Computed values

With r2SCAN, we obtain for Fe-doped m-HfO2 (P21/c), 18.8 cat% Fe, with 4.69% compensating O vacancies (stress-free, one quasi-random Hf26Fe6O61 cell) (remark: not checked against measurements; an electronic state is unsure) a mean optical permittivity of 4.78.
With TASK on r2SCAN+rVV10 geometries, we obtain for a shorted capacitor of polar (Pca21) Hf0.5Zr0.5O2 (001) between Mo(110) electrodes (8 cation planes thick, ordered alloy, at +1% biaxial strain, bcc Mo strained to fit the film, abrupt single-domain model, polarization counted from cubic fluorite) (remark: not checked against measurements) an out-of-plane electric field in the film (negative if it opposes the polarization) of -2.4 MV/cm.
With r2SCAN+rVV10//rev-vdW-DF2, we obtain for the reaction CH3CHC* → CH2CHC* + H* on Rh(211) (remark: not checked against measurements; the slab's lower magnetic state isn't used) a reaction energy (each species adsorbed separately) of -0.45 eV.
Calculations on orthorhombic Al2Sr (Imma, #74) (r2SCAN structure, axes a < c < b) with LAK yield a ballistic conductance per area (across the (111) plane) of 0.131 ×10¹⁵ S/m².
Calculations on RhCl(CO)2(ads) → Rh(CO)2(ads) + Cl(ads) on RhAl(110) with mixed Al/Rh termination with r2SCAN+rVV10//rev-vdW-DF2 (remark: this method puts whole depositions too far uphill) yield a reaction energy (each species adsorbed separately) of -0.78 eV.
With harmonic transition-state theory on rev-vdW-DF2, we obtain for CH3(ads) → CH2(ads) + H(ads) on Si-terminated RhSi(011) (MnP type, axes b < a < c) (remark: this method missed its lab check on barriers) a log10 of the forward rate constant in s⁻¹ (200 °C) of -0.1, a log10 of the forward rate constant in s⁻¹ (300 °C) of 2.0, a log10 of the forward rate constant in s⁻¹ (400 °C) of 3.5 and a log10 of the backward rate constant in s⁻¹ (300 °C, per site at unit coverages) of 9.3.
With scalar-relativistic r2SCAN, we obtain for the Y + Lu system (two neutral atoms in free space) (lowest electronic state found, spin-unrestricted) a net number of unpaired spins (1.4 Å apart) of 4, a net number of unpaired spins (1.5 Å apart) of 4, a net number of unpaired spins (1.6 Å apart) of 4, a net number of unpaired spins (1.8 Å apart) of 4, a net number of unpaired spins (2 Å apart) of 0.00 and a net number of unpaired spins (2.2 Å apart) of 4.
With r2SCAN, we obtain for (111) cleavage through a layer of interstitial H in cubic Pt (Fm-3m, #225) (3.72 H per nm² or 1 per 4 primitive cells of the plane, neutral cell, cut between atomic planes 2.27 Å apart, with H on the relaxed surface after cleaving) (remark: a lower, probably false magnetic state was set aside) a Bader charge of H of 0.04 e, a shortest H-Pt distance of 1.539 Å and a height of H above the outermost host atom of 1.54 Å.
With HISS, we obtain for interstitial N2 in an amorphous In–Ga–Zn oxide with atomic ratio In:Ga:Zn = 5:1:6 (mean over sites beside voids, Fermi level at the conduction band minimum, against N2 gas) (remark: a learned potential made the glass; not checked against measurements; without dispersion) a formation energy (charge 0) of 1.34 eV.
Calculations on L12 Ir3Ti (Pm-3m, #221) with TASK (remark: not checked against measurements) yield a Fermi surface area summed over both spins of 38.2 Å⁻², a mean Fermi velocity of 6.25 ×10⁵ m/s and a density of states at the Fermi level of 0.672 states/(eV atom).
With DD-PBE0, we obtain for a peroxide defect formed by hole self-trapping (charge state +2) in low-density a-InGaZnO4 (5.53 g/cm³) (mean over sites at the top of the valence band) (remark: a learned potential made the glass; not checked against measurements, and a related check on crystals missed) a transition level below conduction band (+2/0) of 2.27 eV and a transition level above valence band (+2/0) of 1.36 eV.
With r2SCAN+rVV10, we obtain for an adatom of W on free-standing monolayer h-BN (remark: not checked against measurements) a formation energy when neutral (from bcc W) of 8.01 eV.